First-principles data

Q: What does LAK on r2SCAN geometries give for a Zn atom (bonded to 4 O; to 5 O without the defect; 2.91 Å from the defect) at an O vacancy holding two H (charge +2; as one H on metal and a hydroxyl; the missing O was bonded to 2 In and 2 Zn; nearest metals In at 2.0 Å, In at 2.2 Å, Zn at 2.2 Å, Zn at 2.3 Å and Ga at 3.4 Å) in InGaZnO₄ in a low-density amorphous state at 5.24 g/cm³ (remark: such values missed their lab check; a learned potential made the glass)?
A: The ⁶⁷Zn quadrupole coupling constant (C_Q) is -24.7 MHz.

Task: estimate the r2SCAN+rVV10//rev-vdW-DF2 result for CH₃O adsorbed on Ru/Si-terminated CsCl-type RuSi(110) (0.97 nm² cell) (remark: not checked against measurements; the surface itself rearranges).
Answer: adsorbate formation energy, averaged over all adsorbates at 9.3/nm², with respect to CH₄(g), H₂O(g) and H₂(g) 0.80 eV

Task: estimate the DD-r2SCAN result for an Oᵢ-Hᵢ pair in beta-N₄Si₃ (net spin 1 μB at charge 0 and 0 μB at charge -1, in a metastable form at charge 0) (remark: one charge is never the lowest (negative U)).
Answer: configuration coordinate displacement ΔQ for the 0/-1 transition 2.95 amu^½ Å and largest atom displacement on changing charge state, 0/-1 0.44 Å

Task: estimate the r2SCAN on r2SCAN+rVV10 geometries result for a C atom (in C6H5S; bonded to H and 2 C, and to W of the surface; C-C 1.44 to 1.47 Å, C-surface W 2.20 Å; one of 2 alike) of reacted PhSH (split into C6H5S (on W) and H (on W)) on pristine W(110) (coverage 0.88 per nm²) (remark: other products may be lower).
Answer: ground-state QTAIM charge of C -0.15 e, atoms-in-molecules (AIM) charge on C with the core vacancy present and its charge counted -1.27 e and ΔN_Bader of the adsorbate (core-hole state minus ground state, overestimates charge transfer) 0.87

Task: estimate the r2SCAN-D4//PBE0-D3(BJ) result for the gas-phase reaction SiCl2(NH2Me) → SiCl2 + MeNH2 (remark: not checked against measurements).
Answer: ΔH_diss(298 K) of the bond 113.3 kJ/mol

Q: What does r2SCAN meta-GGA give for H at an interstitial site in amorphous In-Si oxide (In:Si = 5:1 at. ratio) (charge -1, as a hydroxyl whose O is bonded to In at 2.17 Å, In at 2.25 Å, In at 2.46 Å, with the next O 2.09 Å from H) (remark: a learned potential made the glass; this method's wavenumbers just missed their lab check)?
A: The calculated harmonic O-H stretch frequency is 3657 cm⁻¹, the oxygen–hydrogen bond length is 0.970 Å and the Bader net charge on hydrogen is 0.57 e.

Task: estimate the HSE06-D3(BJ)//r2SCAN+rVV10 result for the reaction C (adatom) + Si (top layer) → C (top layer) + Si (adatom) (incorporation of an adatom) on clean Si(001) 2×1 (2.36 nm² cell) (remark: not checked against measurements).
Answer: reaction energy for incorporation (negative = exothermic) -0.66 eV

Task: estimate the r2SCAN+rVV10 result for monoclinic (P21/c) ZrO2 with Ti on 12.5% of the cation sites (clamped to the polar phase's (111) plane at -2% biaxial strain, in its own lowest orientation, one quasi-random Zr28Ti4O64 cell) (remark: not checked against measurements; the monoclinic phase is strongly distorted).
Answer: minimum pseudocubic lattice parameter 5.036 Å, middle pseudocubic lattice parameter 5.132 Å and longest pseudocubic lattice parameter 5.344 Å